Computed values

OsP₄Si₄ (space group P1) (-1.5% uniaxial strain along [010]) was studied in DFT (PBEsol), where its static k value equals 18.7.
Ba₂O₈Sr₄Zr (space group I4/mmm) was studied in r2SCAN+D3(BJ), where its static k value equals 19.3.
Within DFT (PBEsol), NbO₄Y (space group P2/c) (at 2.5 GPa) is found to have a static k value of 16.9.
Within r2SCAN meta-GGA, A-type La₂O₃ is found to have a static k value of 26.1. In experiments on it, the static permittivity is 30 (approximate).
Cd4SrO5 (space group I4/m) was studied in r2SCAN meta-GGA, where its static k value equals 20.7.
Ga₂HfMgO₆ (space group R3) was studied in DFT (PBEsol), where its static k value equals 15.9.
NaHO (space group Cmc21) was studied in r2SCAN meta-GGA, where its static k value equals 6.7.
Within DFT (PBEsol), AsBaHMg (space group P3m1) is found to have a static k value of 15.6.
Within DFT (PBEsol), BCuS₂ (space group I4̄2d) (+1% uniaxial strain along [110]) is found to have a static k value of 9.7.
CdS₃Zn₂ (space group Cc) was studied in r2SCAN meta-GGA, where its static k value equals 8.9.
InAl3As4 (space group Cm) was studied in DFT (PBEsol) (remark: doubtful), where its static k value equals 12.8.
delafossite CuO₂Y (space group R3̄m) (-2% biaxial strain in the (11-20) plane) was studied in DFT (PBEsol), where its static k value equals 10.8.
BrF₂K₃ (space group Immm) was studied in SG4, where its static k value equals 6.2.
Within r2SCAN+D3(BJ), Cs2Na3LiBiAs (space group Pm) (remark: doubtful) is found to have a static k value of 12.0.
NbS₄Tl₃ (space group I4̄3m) was studied in r2SCAN meta-GGA, where its static k value equals 19.2.
Within r2SCAN meta-GGA, Ca₃PbS₄ (space group P4/mmm) (at 6 GPa) (remark: doubtful) is found to have a static k value of 17.2.
Within DFT (PBEsol), Cu₃LaO₆Y₂ (space group C2/m) is found to have a static k value of 11.9.
Cs₂I₄Mg (space group I4/mmm) was studied in DFT (PBEsol), where its static k value equals 8.9.
Within r2SCAN meta-GGA, AgC₂Cs (space group P4₂/mmc) is found to have a static k value of 5.8.
Within r2SCAN+D3(BJ)-ATM, ordered Cd₀.₅Mg₀.₅S (space group Pmn2₁) (+2.4% uniaxial strain along [001], other dimensions held) is found to have a static k value of 7.6.
Within DFT (PBEsol), Bi₂O₆S (space group Ccce) is found to have a static k value of 44.2.
Within r2SCAN meta-GGA, CsLuTe2 (space group R-3m) is found to have a static k value of 11.8.
Within DFT (PBEsol), Ga2O3 (space group Pbcn) is found to have a static k value of 16.6. As measured, Ga2O3 (β, monoclinic, C2/m) has a static permittivity of 10.
InO₈ScW₂ (space group P3̄m1) (at 6 GPa) was studied in DFT (PBEsol), where its static k value equals 11.5.